- MnB₂O₄ in I4̄, #82: r²SCAN+U volumetric mass density 3.82 g cm⁻³, energy above the convex hull of competing phases 43 meV atom⁻¹
- U₃IrHg₅ in P6̄2m, #189: PBE volumetric mass density 15.60 g cm⁻³, energy above the convex hull of competing phases 112 meV atom⁻¹, atomization energy per atom 3.01 eV/atom, electronic density of states at the Fermi level N(E_F) 1.45 per eV per atom
- OH₂Cl₂ in Cm, #8: rev-vdW-DF2 volumetric mass density 1.87 g cm⁻³, energy above the convex hull of competing phases 52 meV atom⁻¹
- Sc₇Os₂Te₂ in Imm2, #44: r²SCAN volumetric mass density 6.50 g cm⁻³, energy above the convex hull of competing phases 10 meV atom⁻¹, atomization energy per atom 5.18 eV/atom, electronic density of states at the Fermi level N(E_F) 0.48 per eV per atom
- Cs₈Co₂Se₆I₃ in P1, #1: r²SCAN+rVV10 volumetric mass density 4.42 g cm⁻³, energy above the convex hull of competing phases 60 meV atom⁻¹, atomization energy per atom 3.13 eV/atom
- La₃Mn₂Ta₂O₁₂ in P1, #1: PBE volumetric mass density 6.97 g cm⁻³, energy above the convex hull of competing phases 75 meV atom⁻¹, atomization energy per atom 6.71 eV/atom, electronic density of states at the Fermi level N(E_F) 0.21 per eV per atom
- K2PtAs2 in Cmcm: PBE volumetric mass density 4.82 g cm⁻³, energy above the convex hull of competing phases -99 meV atom⁻¹, atomization energy per atom 3.15 eV/atom
- SrSO₄ in I4₁/a, #88: PBE volumetric mass density 3.83 g cm⁻³, energy above the convex hull of competing phases 52 meV atom⁻¹, atomization energy per atom 5.03 eV/atom [observed: SrSO4 (celestite, Pnma): density 4 g/cm³ (specific gravity)]
- Li₃PdF₅ in Cmcm, #63: r²SCAN volumetric mass density 3.96 g cm⁻³, energy above the convex hull of competing phases 68 meV atom⁻¹, atomization energy per atom 3.99 eV/atom
- Ca2Ni3Ga in R-3m: r²SCAN volumetric mass density 5.61 g cm⁻³, energy above the convex hull of competing phases 30 meV atom⁻¹, atomization energy per atom 3.77 eV/atom, electronic density of states at the Fermi level N(E_F) 0.51 per eV per atom
- Rb2MnF5 in P4/mmm: r²SCAN+U+rVV10 volumetric mass density 3.64 g cm⁻³, energy above the convex hull of competing phases -4 meV atom⁻¹
- K2NaTlAs2 in Ibam: PBE volumetric mass density 4.04 g cm⁻³, atomization energy per atom 2.17 eV/atom
- Cr2O3F in Pc: r²SCAN+U volumetric mass density 4.75 g cm⁻³, energy above the convex hull of competing phases 26 meV atom⁻¹, electronic density of states at the Fermi level N(E_F) 0.22 per eV per atom
- LuMg2TaN4 in P2/c: r²SCAN volumetric mass density 8.56 g cm⁻³, atomization energy per atom 5.84 eV/atom
- ScTi₂Cu₂Si₃ in Cmcm, #63: PBE volumetric mass density 4.90 g cm⁻³, atomization energy per atom 5.01 eV/atom, electronic density of states at the Fermi level N(E_F) 0.50 per eV per atom
- Mn₃PtO₆ in Cmmm, #65: r²SCAN+U volumetric mass density 7.16 g cm⁻³, energy above the convex hull of competing phases 28 meV atom⁻¹, electronic density of states at the Fermi level N(E_F) 0.19 per eV per atom
- Na2HF in Pnma: PBE volumetric mass density 1.70 g cm⁻³, atomization energy per atom 2.82 eV/atom
- LiFeMo₂O₈ in C2/m, #12: r²SCAN+U volumetric mass density 4.05 g cm⁻³
- Li₄GeO₄ in Pc, #7: r²SCAN volumetric mass density 3.64 g cm⁻³, energy above the convex hull of competing phases 126 meV atom⁻¹, atomization energy per atom 4.42 eV/atom
- Au₂Al₂Sn in P6₃/mmc, #194: r²SCAN volumetric mass density 9.45 g cm⁻³, energy above the convex hull of competing phases 9 meV atom⁻¹, atomization energy per atom 3.79 eV/atom, electronic density of states at the Fermi level N(E_F) 0.25 per eV per atom
- ScNiP in Pnma, #62: r²SCAN volumetric mass density 5.39 g cm⁻³, energy above the convex hull of competing phases -68 meV atom⁻¹, atomization energy per atom 5.30 eV/atom, electronic density of states at the Fermi level N(E_F) 0.05 per eV per atom
- KBS2O8 in C2: r²SCAN volumetric mass density 2.57 g cm⁻³, energy above the convex hull of competing phases 53 meV atom⁻¹, atomization energy per atom 4.69 eV/atom
- U2V in P6/mmm: r²SCAN volumetric mass density 17.11 g cm⁻³, atomization energy per atom 5.29 eV/atom, electronic density of states at the Fermi level N(E_F) 1.102 per eV per atom
- Mg₂Co₃Zn in P6₃/mmc, #194: r²SCAN volumetric mass density 5.83 g cm⁻³, energy above the convex hull of competing phases 0 meV atom⁻¹, atomization energy per atom 3.22 eV/atom, electronic density of states at the Fermi level N(E_F) 0.53 per eV per atom